DFT results

1. a-InGaZnO4 (low density, 5.24 g/cc), O atom (bonded to 4 In; 3.98 Å from the defect) at an O vacancy holding one H (charge -1; as H on metal; the missing O was bonded to 2 In and 2 Zn; nearest metals In at 1.7 Å, Zn at 1.8 Å, In at 2.1 Å, Zn at 2.3 Å and Ga at 3.4 Å): LAK on r²SCAN geometries (remark: such values missed their lab check; a learned potential made the glass; it may ionize in a larger cell; metals trap two of the electrons, and in HSE06 such forms are almost never as stable as charge +1) ¹⁷O quadrupole coupling C_Q (eQV_zz/h) -2.17 MHz